{"formula": "SrAl₂O₄", "sg": "C2, no. 5", "xc": "r²SCAN", "remark": "signs depend on the cell's orientation", "piezoelectric coefficient e34 [C m⁻²]": -0.36, "piezoelectric coefficient e36 [C m⁻²]": 0.22}
{"formula": "In2Te5(I)", "sg": "Cc", "xc": "r²SCAN+rVV10 and r²SCAN", "remark": "signs depend on the cell's orientation", "piezoelectric coefficient e31 [C m⁻²]": -0.04, "piezoelectric coefficient e32 [C m⁻²]": -0.02, "piezoelectric coefficient e33 [C m⁻²]": 0.03, "piezoelectric coefficient e35 [C m⁻²]": -0.08}
{"formula": "Cd₃BeO₄", "sg": "Pmn2₁, no. 31", "xc": "r²SCAN", "remark": "signs depend on the cell's orientation", "piezoelectric coefficient e15 [C m⁻²]": 0.55, "piezoelectric coefficient e24 [C m⁻²]": 0.55, "piezoelectric coefficient e31 [C m⁻²]": 0.59, "piezoelectric coefficient e32 [C m⁻²]": 0.65, "piezoelectric coefficient e33 [C m⁻²]": -1.25}
{"formula": "BaHgS₂", "sg": "Pmc2₁, no. 26", "xc": "r²SCAN+rVV10 and r²SCAN", "remark": "signs depend on the cell's orientation", "piezoelectric coefficient e15 [C m⁻²]": 0.43, "piezoelectric coefficient e24 [C m⁻²]": 0.06, "piezoelectric coefficient e31 [C m⁻²]": 0.40, "piezoelectric coefficient e32 [C m⁻²]": 0.00, "piezoelectric coefficient e33 [C m⁻²]": 0.17}
{"formula": "MgSc₂VO₆", "sg": "P1, no. 1", "xc": "r²SCAN+U and HSE06", "remark": "signs depend on the cell's orientation", "piezoelectric coefficient e31 [C m⁻²]": 0.92, "piezoelectric coefficient e32 [C m⁻²]": 0.76, "piezoelectric coefficient e33 [C m⁻²]": 1.47, "piezoelectric coefficient e34 [C m⁻²]": -0.20, "piezoelectric coefficient e35 [C m⁻²]": -0.29, "piezoelectric coefficient e36 [C m⁻²]": -0.25}
{"formula": "La₃FeO₆", "sg": "Cmc2₁, no. 36", "xc": "r²SCAN+U and HSE06", "remark": "signs depend on the cell's orientation", "piezoelectric coefficient e15 [C m⁻²]": 0.18, "piezoelectric coefficient e24 [C m⁻²]": 0.05, "piezoelectric coefficient e31 [C m⁻²]": -0.18, "piezoelectric coefficient e32 [C m⁻²]": -0.33, "piezoelectric coefficient e33 [C m⁻²]": -0.01}
{"formula": "defect stannite ZnIn₂Se₄", "sg": "I4̄2m, no. 121", "xc": "r²SCAN+rVV10 and r²SCAN", "remark": "signs depend on the cell's orientation", "piezoelectric coefficient e14 [C m⁻²]": -0.23, "piezoelectric coefficient e36 [C m⁻²]": -0.23}
{"formula": "Sr2BiAlS5", "sg": "Cmc21", "xc": "r²SCAN", "remark": "signs depend on the cell's orientation", "piezoelectric coefficient e15 [C m⁻²]": 0.42, "piezoelectric coefficient e24 [C m⁻²]": -0.04, "piezoelectric coefficient e31 [C m⁻²]": 0.11, "piezoelectric coefficient e32 [C m⁻²]": 0.07, "piezoelectric coefficient e33 [C m⁻²]": 0.07}
{"formula": "SrB₅O₇F₃", "sg": "Cmc2₁, no. 36", "xc": "r²SCAN", "remark": "signs depend on the cell's orientation", "piezoelectric coefficient e15 [C m⁻²]": 0.06, "piezoelectric coefficient e24 [C m⁻²]": 0.03, "piezoelectric coefficient e31 [C m⁻²]": -0.05, "piezoelectric coefficient e32 [C m⁻²]": 0.21, "piezoelectric coefficient e33 [C m⁻²]": 0.34}
{"formula": "Ag₂CdSiS₄", "sg": "I4̄2m, no. 121", "xc": "r²SCAN", "remark": "signs depend on the cell's orientation", "piezoelectric coefficient e14 [C m⁻²]": -0.33, "piezoelectric coefficient e36 [C m⁻²]": -0.27}
{"formula": "CuGa₅Te₈", "sg": "C2, no. 5", "xc": "r²SCAN+rVV10 and r²SCAN", "remark": "signs depend on the cell's orientation", "piezoelectric coefficient e14 [C m⁻²]": 0.03, "piezoelectric coefficient e16 [C m⁻²]": -0.01, "piezoelectric coefficient e21 [C m⁻²]": -0.07, "piezoelectric coefficient e22 [C m⁻²]": 0.01, "piezoelectric coefficient e23 [C m⁻²]": 0.06, "piezoelectric coefficient e25 [C m⁻²]": 0.01}
{"formula": "ZrTiO4", "sg": "P21212", "xc": "r²SCAN", "remark": "signs depend on the cell's orientation", "piezoelectric coefficient e14 [C m⁻²]": 0.46, "piezoelectric coefficient e25 [C m⁻²]": 0.22, "piezoelectric coefficient e36 [C m⁻²]": -0.65}
{"formula": "La₄Ge₃S₁₂", "sg": "R3c, no. 161", "xc": "r²SCAN", "remark": "signs depend on the cell's orientation", "piezoelectric coefficient e15 [C m⁻²]": -0.42, "piezoelectric coefficient e22 [C m⁻²]": -1.10, "piezoelectric coefficient e31 [C m⁻²]": 0.15, "piezoelectric coefficient e33 [C m⁻²]": -0.36}
{"formula": "Cu₄ZnFeGe₂S₈", "sg": "Amm2, no. 38", "xc": "r²SCAN and HSE06", "remark": "signs depend on the cell's orientation", "piezoelectric coefficient e15 [C m⁻²]": 0.02, "piezoelectric coefficient e24 [C m⁻²]": -0.02, "piezoelectric coefficient e31 [C m⁻²]": 0.05, "piezoelectric coefficient e32 [C m⁻²]": -0.04, "piezoelectric coefficient e33 [C m⁻²]": 0.00}
{"formula": "Ta₂Co₂GaSb", "sg": "I4̄2d, no. 122", "xc": "r²SCAN", "remark": "signs depend on the cell's orientation", "piezoelectric coefficient e14 [C m⁻²]": 0.71, "piezoelectric coefficient e36 [C m⁻²]": 0.73}
{"formula": "Nd4MnOSe6", "sg": "P63mc", "xc": "r²SCAN and PBEsol+U", "remark": "signs depend on the cell's orientation", "piezoelectric coefficient e15 [C m⁻²]": -0.49, "piezoelectric coefficient e31 [C m⁻²]": -0.13, "piezoelectric coefficient e33 [C m⁻²]": -0.30}
{"formula": "CdC₂H₃PO₃·H₂O", "sg": "Pmn2₁, no. 31", "xc": "r²SCAN+rVV10 and r²SCAN", "remark": "signs depend on the cell's orientation", "piezoelectric coefficient e15 [C m⁻²]": 0.45, "piezoelectric coefficient e24 [C m⁻²]": 0.05, "piezoelectric coefficient e31 [C m⁻²]": 0.43, "piezoelectric coefficient e32 [C m⁻²]": 0.18, "piezoelectric coefficient e33 [C m⁻²]": 0.24}
{"formula": "MgAl2Si6O16", "sg": "P1", "xc": "r²SCAN", "remark": "signs depend on the cell's orientation", "piezoelectric coefficient e21 [C m⁻²]": -0.06, "piezoelectric coefficient e22 [C m⁻²]": -0.14, "piezoelectric coefficient e23 [C m⁻²]": 0.02, "piezoelectric coefficient e24 [C m⁻²]": 0.03, "piezoelectric coefficient e25 [C m⁻²]": 0.05, "piezoelectric coefficient e26 [C m⁻²]": 0.05}
{"formula": "Ba₂Ca₂BiSbS", "sg": "I4mm, no. 107", "xc": "r²SCAN+rVV10 and r²SCAN", "remark": "signs depend on the cell's orientation", "piezoelectric coefficient e15 [C m⁻²]": 0.00, "piezoelectric coefficient e31 [C m⁻²]": 0.00, "piezoelectric coefficient e33 [C m⁻²]": -0.06}
{"formula": "SrMg₂CrN₄", "sg": "Pmn2₁, no. 31", "xc": "r²SCAN", "remark": "signs depend on the cell's orientation", "piezoelectric coefficient e15 [C m⁻²]": 0.08, "piezoelectric coefficient e24 [C m⁻²]": 0.70, "piezoelectric coefficient e31 [C m⁻²]": 0.53, "piezoelectric coefficient e32 [C m⁻²]": 0.12, "piezoelectric coefficient e33 [C m⁻²]": -0.67}
{"formula": "Bi₂MnInO₆", "sg": "P1, no. 1", "xc": "r²SCAN+U and HSE06", "remark": "signs depend on the cell's orientation", "piezoelectric coefficient e11 [C m⁻²]": 0.03, "piezoelectric coefficient e12 [C m⁻²]": -2.71, "piezoelectric coefficient e13 [C m⁻²]": -1.11, "piezoelectric coefficient e14 [C m⁻²]": 0.03, "piezoelectric coefficient e15 [C m⁻²]": -0.38, "piezoelectric coefficient e16 [C m⁻²]": 1.55}
{"formula": "chalcopyrite CuBS₂", "xc": "r²SCAN", "remark": "signs depend on the cell's orientation", "piezoelectric coefficient e14 [C m⁻²]": -0.04, "piezoelectric coefficient e36 [C m⁻²]": -0.19}
{"formula": "Ag₄CdGe₂S₇", "sg": "Cc, no. 9", "xc": "r²SCAN", "remark": "signs depend on the cell's orientation", "piezoelectric coefficient e11 [C m⁻²]": -0.04, "piezoelectric coefficient e12 [C m⁻²]": -0.26, "piezoelectric coefficient e13 [C m⁻²]": 0.20, "piezoelectric coefficient e15 [C m⁻²]": 0.19, "piezoelectric coefficient e24 [C m⁻²]": -0.14, "piezoelectric coefficient e26 [C m⁻²]": -0.15}
{"formula": "MgCd4O5", "sg": "I-4", "xc": "r²SCAN", "remark": "signs depend on the cell's orientation", "piezoelectric coefficient e14 [C m⁻²]": 0.72, "piezoelectric coefficient e15 [C m⁻²]": 0.53, "piezoelectric coefficient e31 [C m⁻²]": 0.52, "piezoelectric coefficient e36 [C m⁻²]": 0.69}
{"formula": "SrCaSeS", "sg": "R3m", "xc": "r²SCAN+rVV10 and r²SCAN", "remark": "signs depend on the cell's orientation", "piezoelectric coefficient e15 [C m⁻²]": 0.04, "piezoelectric coefficient e22 [C m⁻²]": -0.04, "piezoelectric coefficient e31 [C m⁻²]": 0.03, "piezoelectric coefficient e33 [C m⁻²]": 0.00}
{"formula": "Cu₂VO₃(AsO₄)", "sg": "Cm, no. 8", "xc": "r²SCAN and HSE06", "remark": "signs depend on the cell's orientation", "piezoelectric coefficient e31 [C m⁻²]": -1.23, "piezoelectric coefficient e32 [C m⁻²]": -0.30, "piezoelectric coefficient e33 [C m⁻²]": 0.22, "piezoelectric coefficient e35 [C m⁻²]": 0.52}
{"formula": "Fe₂ScSnO₆", "sg": "P1, no. 1", "xc": "r²SCAN+U and HSE06", "remark": "signs depend on the cell's orientation", "piezoelectric coefficient e11 [C m⁻²]": 0.13, "piezoelectric coefficient e12 [C m⁻²]": -0.04, "piezoelectric coefficient e13 [C m⁻²]": 0.05, "piezoelectric coefficient e14 [C m⁻²]": -0.38, "piezoelectric coefficient e15 [C m⁻²]": 0.06, "piezoelectric coefficient e16 [C m⁻²]": -0.09}
{"formula": "CH3LaO7S", "sg": "P43", "xc": "r²SCAN+rVV10 and r²SCAN", "remark": "signs depend on the cell's orientation", "piezoelectric coefficient e14 [C m⁻²]": 0.21, "piezoelectric coefficient e15 [C m⁻²]": 0.20, "piezoelectric coefficient e31 [C m⁻²]": 0.11, "piezoelectric coefficient e33 [C m⁻²]": 0.42}
{"formula": "Ti₃Ni₄Bi₄", "sg": "I4̄2m, no. 121", "xc": "r²SCAN", "remark": "signs depend on the cell's orientation", "piezoelectric coefficient e14 [C m⁻²]": -0.56, "piezoelectric coefficient e36 [C m⁻²]": -0.57}
{"formula": "AgInTeS", "sg": "Cc", "xc": "r²SCAN+rVV10 and r²SCAN", "remark": "signs depend on the cell's orientation", "piezoelectric coefficient e31 [C m⁻²]": -0.05, "piezoelectric coefficient e32 [C m⁻²]": 0.16, "piezoelectric coefficient e33 [C m⁻²]": 0.06, "piezoelectric coefficient e35 [C m⁻²]": 0.08}
{"formula": "tetragonal SiS₂", "sg": "I4̄2d, no. 122", "xc": "r²SCAN", "remark": "signs depend on the cell's orientation", "piezoelectric coefficient e14 [C m⁻²]": 0.01, "piezoelectric coefficient e36 [C m⁻²]": 0.16}
{"formula": "ordered AlSb₀.₁₂₅As₀.₈₇₅", "sg": "F4̄3m, no. 216", "xc": "r²SCAN", "remark": "signs depend on the cell's orientation", "piezoelectric coefficient e14 [C m⁻²]": 0.09}